rev-vdW-DF2 on r2SCAN+rVV10 geometries gives one Ar atom in ZrO$_2$ with an amorphous structure (at the minimum-energy site of one simulation cell, centre 2.13 Å from the closest atom of the guest-free glass, closest contact Ar···O = 2.62 Å) (remark: not checked against measurements; a learned potential made the glass) an incorporation energy relative to the isolated gas species (negative if bound) of 1.44 eV.